Compound, Space group, Theory, Remark, Formation enthalpy [eV per atom]
C₆Mo₂Si₃W, P3m1, HSE06 hybrid DFT, doubtful: it includes the strain energy of another functional's geometry, 0.2
Sb₄Se₃Te₃, R3̄m, HSE06+D3(BJ), doubtful: it includes the strain energy of another functional's geometry, -0.2
FeNi₄, I4/m, DFT (PBEsol), -, 0.0
Mg2ScBiO6, R3, r2SCAN meta-GGA, -, -2.5
Au₂Ge₂Sc₃Zn₂, Cm, HSE06 hybrid DFT, -, -0.7
BiNi₃, I4/mmm, rVV10, doubtful: it includes the strain energy of another functional's geometry, 0.3
Co₅NbNiTa, P4/mmm, DFT (PBEsol), -, -0.3
Mg₂Mn₂S₃Se, R3̄m, PET-OMat-S (machine-learned potential), not the ground state, -0.9
Ti4ZnSiC2, P-6m2, MS-PBEl, doubtful: it includes the strain energy of another functional's geometry, -0.7
La2YIn3S6, C2/m, SCAN, doubtful: it includes the strain energy of another functional's geometry, -1.6
Ni₃V₂, I4/mmm, MS0, doubtful: it includes the strain energy of another functional's geometry, -0.2
N₅W₂Zr₃, P6̄m2, DFT-LDA, doubtful: it includes the strain energy of another functional's geometry, -1.6
MoNbW₄, C2/m, RPA@r2SCAN, -, 0.0
Al₃CZr₅, P6₃/mcm, PET-OMAD-S (machine-learned potential), -, -0.5
KBrF6, R-3m, DFT-LDA, doubtful: it includes the strain energy of another functional's geometry, -1.8
CoGeNi, I4mm, HSE06 hybrid DFT, doubtful: it relaxed to a cell whose proportions differ from the given one's by over 8%, -0.1